First-principles data

Calculations on Ba2YAuO6 (barium yttrium gold oxide) (space group Fm-3m) with r2SCAN yield an energy above the convex hull of 0.0 meV/atom, a cohesive energy of 5.19 eV atom⁻¹, a crystal density of 7.39 g/cm3 and an E_form (SOC) of -2.346 eV atom⁻¹.
With r2SCAN, we obtain for BiMg2IrO8 (bismuth magnesium iridium oxide) (space group Cmmm) (evaluated at temperature T = 600 K) a median speed of the phonons responsible for heat conduction along the hardest heat-flow direction of 1.9 km/s and a median τ of heat-carrying phonons along the direction of lowest κ of 9.0 ps.
With r2SCAN, we obtain for CuBeGaSe3 (copper beryllium gallium selenide) (space group Cm) (evaluated at temperature T = 600 K) a median mean free path of heat-carrying phonons of 65 nm, a median group speed of heat-conducting phonon modes of 2.5 km/s and a median relaxation time τ of the heat carriers of 22 ps.
Calculations on La4Mn5Si4O22 (space group C2/m) with r2SCAN+U yield a magnetic moment of 0.00 μB/atom.
Calculations on BaBi2O5 (barium bismuth oxide) (space group Cmcm) with r2SCAN yield a calculated energy gap including spin-orbit interaction of 0.00 eV.
Calculations on electrons in BeCdGe2As4 (space group I-4) with HSE06+SOC yield a thermopower at 600 K for a doping level of 1e+18 cm⁻³ of -468 μV/K, a thermopower at 600 K for a doping level of 1e+19 cm⁻³ of -276 μV/K, a thermopower at 600 K for a doping level of 1e+20 cm⁻³ of -120 μV/K and a thermopower at 600 K for a doping level of 1e+21 cm⁻³ of -71 μV/K.
With r2SCAN, we obtain for Cd(BF4)F (space group C2/c) (remark: has imaginary modes; without LO-TO splitting) a highest optical phonon frequency at Γ of 1081 cm-1.
With r2SCAN and r2SCAN+rVV10, we obtain for InAlS3 (indium aluminum sulfide) (space group Cmc2_1) a static ε_r of 9.7.
Calculations on Sc3Ni6Al2 (space group Im-3m) with r2SCAN yield an ω_p of 2.3 eV, a r.m.s. band velocity at the Fermi level of 0.23 ×10⁶ m/s, an electron–phonon coupling-weighted log-average phonon energy ħω_log of 22 meV, a coupling-weighted RMS phonon energy of 24 meV, a λ⟨ω²⟩ of 130 meV² and an energy below which phonons contribute 50% of the EPC constant λ of 22 meV.
Calculations on holes in BiTe2 (space group C2/m) with r2SCAN+SOC (remark: The undoped crystal's own electrons and holes change the coefficient by 10 μV/K or more up to 10¹⁹ per cm³ at 300 K, up to 10¹⁹ at 600 K and up to 10²⁰ at 900 K, and the second set's often at heavier doping and lower temperature too. Those values hang on the gap, and on giving electrons and holes the same relaxation time. r2SCAN usually makes a gap too narrow. HSE06 gives these bands a gap of 0.15 eV) yield a maximum S²σ/τ at 300 K for abs(S) ≥ 100 μV/K of 7.8 ×10¹⁰ W/(m K² s).
With r2SCAN, we obtain for Ba2RhTaO6 (barium rhodium tantalum oxide) (space group P6_3/mmc) a frequency of the highest polar LO mode of 846 cm-1.
Calculations on alpha-Ni2P2O7 (space group P2_1/c) with r2SCAN+U yield an rms displacement u_rms of Ni along [100] at T = 298 K of 0.068 Å, a root-mean-square displacement of nickel atoms along b at 298 K of 0.067 Å, a r.m.s. amplitude of thermal vibration of Ni along the c-axis at T = 298 K of 0.076 Å, an rms displacement u_rms of P along [100] at T = 298 K of 0.059 Å, a root-mean-square displacement of phosphorus atoms along b at 298 K of 0.062 Å and a r.m.s. amplitude of thermal vibration of P along the c-axis at T = 298 K of 0.062 Å.
Calculations on Sc3Ir4Sn (space group R-3m) with r2SCAN yield a max. phonon frequency of 329 cm-1, a mean vibrational frequency of 165 cm-1, a first-moment Debye temperature of 316 K, a largest phonon DOS gap of 42 cm-1, a zero-point energy (ZPE) of 30.7 meV/atom and a gravimetric heat capacity at constant volume (298 K) of 0.183 J g⁻¹ K⁻¹.
With r2SCAN, we obtain for olivine-type Ca2GeO4 a temperature coefficient of the valence band edge at 300 K (fixed lattice) of 0.52 meV/K, a zero-point shift ΔE_VBM without lattice expansion of 379 meV and a valence band edge shift at 300 K (fixed lattice) of 462 meV.
Calculations on K2Al2Si3O10 (space group Fdd2) with HSE06 yield a high-frequency relative permittivity of 2.25, a refractive index of 1.50, a birefringence magnitude of 0.015, an electronic zero-frequency reflectivity R(0) of 0.040 and an electronic polarisability of 17.5 Å³ per formula unit.
Calculations on Sr2FePtO6 (space group P21/c) with r2SCAN+U (remark: may be too low, without LO-TO splitting) yield a max. phonon frequency of 737 cm-1.